Simulation summary

Calculations on C12H14N4O2 in P21/c with HSE06+D3 yield an average electron effective mass of 2.58 m0. Calculations on strontium pyroborate in Immm with mBEEF yield an average electron effective mass of 0.62 m0.